Task: estimate the r²SCAN+rVV10 shifted to the HSE06 gap result for C15H14FNO4 (Pc).
Answer: RI at 589 nm (20° from the c axis) 1.63, refractive index for 589 nm light polarised at an angle of 32° to the a-axis 1.74 and n (E ∥ b, λ = 589 nm) 1.79

Task: estimate the r²SCAN shifted to the HSE06 gap result for CuGd2KS4 (Cmcm).
Answer: na(589 nm) 2.56, n (E ∥ b, λ = 589 nm) 2.48 and index of refraction for c-polarized light (589 nm) 2.66

Q: What does r²SCAN+U+rVV10 shifted to the HSE06 gap give for (NH4)2FeCl5·H2O (Pnma)?
A: The na(589 nm) is 1.84, the n (E ∥ b, λ = 589 nm) is 1.86 and the index of refraction for c-polarized light (589 nm) is 1.86.
Experimentally, (NH4)2FeCl5·H2O (Pnma) has a refractive index of 1.78 (at 589 nm, single value) and a refractive index of 1.78 (orthorhombic, at 589 nm, anisotropic crystal).

Task: estimate the r²SCAN shifted to the HSE06 gap result for La3CmO7 (Cmcm).
Answer: na(589 nm) 2.52, n (E ∥ b, λ = 589 nm) 2.49 and index of refraction for c-polarized light (589 nm) 2.21